[rev-vdW-DF2] reaction Rh(Me-amd)* → Rh* + Me-amd* on Al/Rh-terminated RhAl(110), Me-amd: N,N'-dimethylacetamidinate: length of the breaking Rh-N bond in the transition state = 2.93 Å, magnitude of the imaginary frequency at the transition state in the rigid-slab approximation = 11 1/cm, net Bader charge of the adsorbate at the transition state = -1.66 e, change in forward activation energy on including zero-point energy = -0.02 eV
[rev-vdW-DF2] the reaction Rh(Me-amd)* + O* → Rh* + CH3NC(CH3)(O)NCH3* on Rh(111), Me-amd: N,N'-dimethylacetamidinate (remark: the saddle is only one stage's, and another may be higher; the barrier may be too low, as DFT didn't follow the whole path; DFT didn't follow the whole path): length of the breaking Rh-N bond in the transition state = 2.63 Å, dTS(C-O), forming bond = 1.39 Å, magnitude of the imaginary frequency at the transition state in the rigid-slab approximation = 104 1/cm, net Bader charge of the adsorbate at the transition state = -0.45 e, change in forward activation energy on including zero-point energy = -0.03 eV